Simulation summary

formula; symmetry; system; method; result
BeMg2Te4Zn; Pm; -; r2SCAN+rVV10; "crystallographic density Dx 4.84 g/cm³; energy above the lowest-energy combination of other phases 121 meV per atom; atomization energy per atom 3.03 eV atom⁻¹"
Ca2O3Zn; Immm; -; r²SCAN; formation enthalpy -2.54 eV atom⁻¹
(0001)-oriented CaN2Zn2 surface; P-3m1; -; r²SCAN; ionization potential 3.88 eV
Cd13Hg16Li4Mn2Se32; Cmm2; -; r2SCAN+rVV10; "crystallographic density Dx 6.59 g/cm³; energy above the lowest-energy combination of other phases 54 meV per atom; atomization energy per atom 2.45 eV atom⁻¹; DOS at the Fermi level 0.08 per eV per atom"
HfN2Ra; P4/nmm; neutral N vacancy defect (VN), in the nitrogen-rich limit; r²SCAN; E_form 3.43 eV
HgBe3Te4; P-43m; -; r2SCAN+rVV10; "crystallographic density Dx 6.06 g/cm³; energy above the lowest-energy combination of other phases 57 meV per atom; atomization energy per atom 3.13 eV atom⁻¹"
AlBe2LiTe4; I-42m; -; G0W0 from r2SCAN (with r2SCAN's spin-orbit coupling added); "computed direct bandgap Eg,dir (G0W0 with SOC) 3.21 eV; computed energy difference between the lowest direct and fundamental quasiparticle gaps (G₀W₀ including spin–orbit coupling) 0.00 eV"
SbTe2; C2/m; interstitial H; the study of a defect (r2SCAN+rVV10, against HSE06's band edges); ΔEf of the defect at midgap under optimal growth conditions for its formation 1.43 eV
(-3 1 3)-oriented Bi11CGdO30S5 surface; P1; -; r²SCAN; surface formation energy 0.55 J m-2
(1 0 -1)-oriented N2Na2O5 surface; C2; -; r²SCAN; surface formation energy 0.21 J m-2
O4SbV; C2/c; -; r²SCAN; formation enthalpy -2.01 eV atom⁻¹
(1 2 1)-oriented CdIn2S8Zr2 surface; Imm2; -; r2SCAN+rVV10; surface formation energy 0.56 J m-2
(02-21)-oriented AlRu7Ti6 surface; R-3; -; r²SCAN; electron work function 3.91 eV
Al2O6W; Pbcn; neutral O vacancy defect (VO), in the oxygen-rich limit; r2SCAN+U; E_form 5.51 eV
(1 1 -1)-oriented wolframite-type MoNiO4 surface; -; -; r²SCAN; surface formation energy 0.87 J m-2
AlFeHf; P-62m; -; r²SCAN; "crystallographic density Dx 9.12 g/cm³; energy above the lowest-energy combination of other phases 125 meV per atom; atomization energy per atom 5.15 eV atom⁻¹; DOS at the Fermi level 0.85 per eV per atom"
Ba2LaO6Re; P21; -; r²SCAN; "maximum local magnetic moment 0.86 μB; saturation magnetization 0.00 T; FM stabilisation energy against the most favourable competing order -7 meV per magnetic atom"
LaYCoAlO6; P21; -; r²SCAN; formation enthalpy -3.08 eV atom⁻¹
GdTiNbO6; P21/c; -; HSE; computed Eg 5.15 eV
Al2Ca2O7Si; P21; -; an estimate of Ce³⁺'s light (r2SCAN+U ΔSCF and a learned potential's force constants, scaled to measurement); estimated Ce³⁺ 5d–4f photoluminescence (PL) energy 3.14 eV
GeHgLi2O4; Pmn21; -; DD-RSH-CAM with spin-orbit coupling; computed smallest vertical gap relative to the band gap Eg, both from DD-RSH-CAM 0.52 eV
ThPt12; I4/mmm; -; GGA-PBEsol; "crystallographic density Dx 19.84 g/cm³; DOS at the Fermi level 1.02 per eV per atom"
Bi2Cr5O18; C2; -; HSE; computed Eg 2.76 eV
GaAl3O6; R-3; -; r²SCAN; "crystallographic density Dx 4.49 g/cm³; atomization energy per atom 5.92 eV atom⁻¹"